Task: estimate the DFT (PBEsol) result for Sc$_2$MnAgC [P4/mmm] (+0.75% shear strain between [001] and [110]).
Answer: reflectance at 589 nm 38.44 %, refractive index at 589 nm 2.360, extinction coefficient at 589 nm 2.011, refractive index at 193 nm 1.472 and extinction coefficient at 193 nm 1.881

Q: What does r2SCAN meta-GGA give for YLu$_2$Au$_3$ [P4/mmm] (on the lattice of YSc2Au3)?
A: The reflectance at 589 nm is 63.38 %, the refractive index at 589 nm is 1.025, the extinction coefficient at 589 nm is 2.664, the refractive index at 193 nm is 1.995 and the extinction coefficient at 193 nm is 1.935.